Q: What does r²SCAN give for cubic Ir2U in Fd-3m?
A: The density of states within about 0.2 eV of the Fermi level is 1.299 states/eV per atom, the spin polarisation near the Fermi level is 28.56 % and the largest spin moment on one atom is 2.076 μB.

Task: estimate the SCAN result for orthorhombic GeNbO4 in Cmmm ((001) in-plane biaxial strain of -1%).
Answer: density of states within about 0.2 eV of the Fermi level 0.229 states/eV per atom

Q: What does LDA give for rhombohedral BaF6Mo in R-3?
A: The magnetic moment is 0.2 μB per atom.

Q: What does TM give for VMoS3Se in P3m1?
A: The magnetic moment is 0.1 μB per atom.

Task: estimate the HSE06 result for rhombohedral BiFeO3 in R3c.
Answer: magnetic moment 0.0 μB per atom
In the lab, BiFeO3 (perovskite) shows a saturation moment per atom of 0.01 μB (in a saturating field, 5 K, weak ferromagnetism of canted antiferromagnet, epitaxial film, SQUID magnetometry).

Task: estimate the HSE06 result for tetragonal CoSi2TaZr in I-4m2.
Answer: density of states within about 0.2 eV of the Fermi level 0.306 states/eV per atom, spin polarisation near the Fermi level 11.68 % and largest spin moment on one atom 1.860 μB

Q: What does HISS give for tetragonal Cu4Sc3 in I4/mmm ((001) in-plane biaxial strain of -0.8%)?
A: The density of states within about 0.2 eV of the Fermi level is 0.349 states/eV per atom, the spin polarisation near the Fermi level is 19.58 % and the largest spin moment on one atom is 0.318 μB.

Task: estimate the AM05 result for tetragonal In4NSb3 in I-42m.
Answer: volume 29 Å³ per atom